Re adatom on W(100)
functional: r²SCAN+rVV10
remark: the slab's magnetism may be an artefact
nearest W neighbor distance at the minimum-energy binding site: 2.51 Å
height above the topmost atom of the clean surface at the most stable adsorption site: 1.36 Å
Bader charge q in the most favorable site: -0.80 e
abs(ms) of the adatom from Hirshfeld partitioning, lowest-energy adsorption site: 0.01 μ_B